Mg3Hf5ZrN3 in Cm by PET-OMAD-S (machine-learned potential) (remark: doubtful) → enthalpy of mixing ΔH_mix from the C2/m end members MgZr2N and MgHf2N -0.064 meV/atom
Mg3Hf4Zr2N3 in P-1 by PET-OMAD-S (machine-learned potential) (remark: doubtful) → enthalpy of mixing ΔH_mix from the C2/m end members MgZr2N and MgHf2N -0.290 meV/atom